## rhombohedral Ir1 O6 Sr4 in #167
r2SCAN meta-GGA results
calculated smallest direct gap: 0.21 eV

## monoclinic Ge1 Ir1 Se1 in #4, (0 0 1) surface
r2SCAN meta-GGA results
remark: may be polar
γ_surf: 1.1 J/m²

## monoclinic C1 Cl1 La1 in #12
r2SCAN meta-GGA results
E_form: -1.5 eV per atom

## trigonal Se1 Te1 Ti1 in #156
optB86b-vdW results
area-normalized exfoliation energy: 26.7 meV/Å²

## orthorhombic Rb2 S1 Se2 in #36
r2SCAN+rVV10 results
magnetization M: 0.0 μB/atom

## CaMnGe2O6 in C2/c
r2SCAN+U results
cell volume per atom: 12 Å3/atom

## Ho3GaTe2 in Immm
HSE06 hybrid DFT results
remark: 4f levels left out
calculated band-gap energy: 0.0 eV

## orthorhombic Al1 Sc1 Te3 in #36
HSE06 hybrid DFT results
calculated smallest direct gap: 1.33 eV
bandgap calculated with spin–orbit coupling (SOC): 1.07 eV